{"compound": "ordered Hf0.5Zr0.5O2", "space_group": "P-1", "system": "Ar interstitial (Ar_i), ordered alloy", "method": "r²SCAN with HSE06 band edges", "remark": "the carriers may be the host's own; a lower state may be missing; the host's gap may be too narrow; the carriers probably lie mostly on the host's atoms", "E(+2/0) - E_VBM [eV]": 1.58, "E_CBM - E(+2/0) [eV]": 3.80}
{"compound": "HfSiO4", "space_group": "I41/amd", "system": "La on Hf's site next to Ti on Hf's site, in its lowest form at each charge", "method": "r2SCAN meta-GGA", "remark": "not checked against measurements", "E(0/-1) - E_VBM [eV]": 0.27, "pressure derivative of the (0/-1) level position above the valence-band maximum [meV/GPa]": 1, "pressure derivative of the (0/-1) level depth below the conduction-band minimum [meV/GPa]": 24}
{"compound": "zinc-blende ZnSe", "space_group": "F-43m", "system": "Zn-site Ir (IrZn)", "method": "HSE06 hybrid DFT", "remark": "spin-orbit coupling matters here, and is left out; less sure for a partly filled d or f shell; a charge may not be stable; the host's gap may be too narrow", "E(+2/+1) - E_VBM [eV]": 0.18, "E_CBM - E(+2/+1) [eV]": 2.24}
{"compound": "ordered Mg0.25Zn0.75Se", "space_group": "P-43m", "system": "Se-site Si (SiSe), ordered alloy", "method": "DD-RSH-CAM", "remark": "a charge may not be stable", "E(+2/+1) - E_VBM [eV]": 1.24, "E_CBM - E(+2/+1) [eV]": 2.13, "E(+1/0) - E_VBM [eV]": 1.29, "E_CBM - E(+1/0) [eV]": 2.08}
{"compound": "Si2CN4", "space_group": "Aea2", "system": "P interstitial (P_i)", "method": "G0W0 from r²SCAN + r²SCAN relaxation energies", "remark": "a lower state may be missing; an unsure finite-size correction; a charge may not be stable; the host's gap may be too narrow; not converged with the cell's size; not checked against measurements", "E(+3/+2) - E_VBM [eV]": 1.41, "E(+2/+1) - E_VBM [eV]": 1.13}
{"compound": "ordered Mg0.75Cd0.25Te", "space_group": "P-43m", "system": "Te-site Ge (GeTe), ordered alloy", "method": "HSE06 hybrid DFT", "remark": "spin-orbit coupling matters here, and is left out; the host's gap may be too narrow", "E(-1/-2) - E_VBM [eV]": 2.21, "E_CBM - E(-1/-2) [eV]": 0.54}
{"compound": "quartz (SiO2)", "space_group": "P3221", "system": "C–Cu defect pair (C_O–Cu_i), total magnetic moment 1 μB for q = 0 and 0 μB for q = -1, metastable configuration at q = 0", "method": "r2SCAN meta-GGA", "remark": "this method missed its lab check", "E(0/-1) - E_VBM [eV]": 3.58, "E_CBM - E(0/-1) [eV]": 3.03}
{"compound": "α-BeO", "system": "Be-site Re (ReBe)", "method": "G0W0 from r²SCAN + r²SCAN relaxation energies", "remark": "spin-orbit coupling matters here, and is left out; less sure for a partly filled d or f shell; an unsure finite-size correction; a charge may not be stable; the host's gap may be too narrow; not converged with the cell's size; not checked against measurements", "E(-4/-5) - E_VBM [eV]": 9.87}
{"compound": "rutile GeO2", "space_group": "P42/mnm", "system": "Ge-site Os (OsGe), total magnetic moment 2 μB for q = 0 and 1 μB for q = -1", "method": "DD-r²SCAN", "E(0/-1) - E_VBM [eV]": 4.32, "E_CBM - E(0/-1) [eV]": 0.68}
{"compound": "4H-SiC", "space_group": "P63mc", "system": "Si-site vanadium next to a vacant C site, C at the h site, Si at the k site, total moment 0 μB for q = -1 and 1 μB for q = -2, metastable geometry for q = -1", "method": "DD-r²SCAN", "remark": "may be a broken-symmetry spin state", "E(-1/-2) - E_VBM [eV]": 2.42, "E_CBM - E(-1/-2) [eV]": 1.08}
{"compound": "HfO2", "space_group": "Pca21", "system": "Mn interstitial (Mn_i)", "method": "r²SCAN with HSE06 band edges", "remark": "a lower state may be missing; less sure for a partly filled d or f shell; an unsure finite-size correction; the host's gap may be too narrow", "E(+4/+3) - E_VBM [eV]": 1.95, "E_CBM - E(+4/+3) [eV]": 4.13}
{"compound": "ferroelectric LiNbO3", "space_group": "R3c", "system": "Re on Li's site", "method": "G0W0 from r²SCAN + r²SCAN relaxation energies", "remark": "spin-orbit coupling matters here, and is left out; less sure for a partly filled d or f shell; an unsure finite-size correction; the host's gap is unsure; not converged with the cell's size; not checked against measurements", "E(+6/+5) - E_VBM [eV]": 1.95}
{"compound": "Bi3SbTe6", "space_group": "R-3m", "system": "Te-site Br (BrTe), ordered compound, not a random alloy, Wyckoff site 3a, 6 × Bi at d_avg = 3.26 Å", "method": "HSE06 + a hydrogenic model with r²SCAN's band mass", "remark": "spin-orbit coupling matters here, and is left out; this method missed its lab check", "E(+1/0) - E_VBM [eV]": 0.72, "E_CBM - E(+1/0) [eV]": 0.00}
{"compound": "β-Ga2O3", "space_group": "C2/m", "system": "Ge–Zn defect pair (GeGa–ZnGa), lowest formation energy configuration for each q", "method": "HSE06 hybrid DFT", "remark": "not checked against measurements", "E(+1/0) - E_VBM [eV]": 0.72, "pressure derivative of the (+1/0) level position above the valence-band maximum [meV/GPa]": -10, "pressure derivative of the (+1/0) level depth below the conduction-band minimum [meV/GPa]": 56}
{"compound": "ordered GeSe0.25S0.75", "space_group": "P-1", "system": "Ge-site Ir (IrGe), ordered alloy, 2i site coordinated by 2 S and 1 Se, mean distance 2.48 Å", "method": "HSE06 hybrid DFT", "remark": "spin-orbit coupling matters here, and is left out; less sure for a partly filled d or f shell; a charge may not be stable", "E(-2/-3) - E_VBM [eV]": 1.27, "E_CBM - E(-2/-3) [eV]": 0.37}
{"compound": "ordered Ga0.125Al0.875N", "space_group": "Cm", "system": "Ga-site Nb (NbGa), ordered alloy", "method": "DD-RSH-CAM", "remark": "less sure for a partly filled d or f shell", "E(+2/+1) - E_VBM [eV]": 3.21, "E_CBM - E(+2/+1) [eV]": 2.78, "E(+1/0) - E_VBM [eV]": 4.01, "E_CBM - E(+1/0) [eV]": 1.98, "E(0/-1) - E_VBM [eV]": 5.60, "E_CBM - E(0/-1) [eV]": 0.39}
{"compound": "rhombohedral AlF3", "system": "F-site Br (BrF)", "method": "HSE06 hybrid DFT", "remark": "the host's gap may be too narrow", "E(+2/+1) - E_VBM [eV]": 1.95, "E_CBM - E(+2/+1) [eV]": 8.60, "E(+1/0) - E_VBM [eV]": 3.27, "E_CBM - E(+1/0) [eV]": 7.27}
{"compound": "cubic SrTiO3", "system": "Ag interstitial (Ag_i)", "method": "HSE06 hybrid DFT", "remark": "a lower state may be missing; less sure for a partly filled d or f shell; the host's gap is unsure; this method missed its lab check", "E(+3/+2) - E_VBM [eV]": 1.27, "E_CBM - E(+3/+2) [eV]": 2.06, "E(+2/+1) - E_VBM [eV]": 1.63, "E_CBM - E(+2/+1) [eV]": 1.70}
{"compound": "ordered AlSb0.125As0.875", "space_group": "F-43m", "system": "Al-site Fe (FeAl), site 16e of an ordered alloy, neighbours 3×As and 1×Sb, ⟨d⟩ = 2.49 Å", "method": "DD-RSH-CAM", "remark": "less sure for a partly filled d or f shell; this method missed its lab check", "E(0/-1) - E_VBM [eV]": 0.76, "E_CBM - E(0/-1) [eV]": 1.02}
{"compound": "ZrSiO4", "space_group": "I41/amd", "system": "Zr-site Ce (CeZr)", "method": "HSE06 hybrid DFT", "remark": "less sure for a partly filled d or f shell; the host's gap may be too narrow; not checked against measurements", "E(0/-1) - E_VBM [eV]": 3.62, "E_CBM - E(0/-1) [eV]": 2.84}
{"compound": "cubic Y2O3", "system": "Hf–Si defect pair (HfY–SiY), lowest formation energy configuration for each q", "method": "DD-r²SCAN", "remark": "its two charges lie on unlike sites or axes; not checked against measurements", "E(0/-1) - E_VBM [eV]": 5.85, "pressure derivative of the (0/-1) level position above the valence-band maximum [meV/GPa]": 56, "pressure derivative of the (0/-1) level depth below the conduction-band minimum [meV/GPa]": -27}
{"compound": "sinoite (Si2N2O)", "system": "C–vacancy defect pair (CN–VN), lowest formation energy configuration for each q", "method": "HSE06 hybrid DFT", "remark": "the pair may not be bound; not checked against measurements", "E(-1/-2) - E_VBM [eV]": 4.43, "pressure derivative of the (-1/-2) level position above the valence-band maximum [meV/GPa]": 31, "pressure derivative of the (-1/-2) level depth below the conduction-band minimum [meV/GPa]": 27}
{"compound": "an adatom of Ta on free-standing monolayer 2H-MoS2", "method": "r²SCAN+rVV10", "remark": "the same atoms are lower as another defect; such values missed their lab check", "E(+1/0) - E_VBM [eV]": 0.87, "E_CBM - E(+1/0) [eV]": 0.90, "(+1/0) charge transition level relative to the vacuum level [eV]": -5.29}
{"compound": "ordered PbZr0.5Ti0.5O3", "space_group": "R3m", "system": "Zr-site Mn (MnZr)", "method": "HSE06 hybrid DFT", "remark": "less sure for a partly filled d or f shell; the carriers may be the host's own; a charge may not be stable; the host's gap is unsure; this method missed its lab check", "E(-2/-3) - E_VBM [eV]": 3.26, "E_CBM - E(-2/-3) [eV]": 0.66}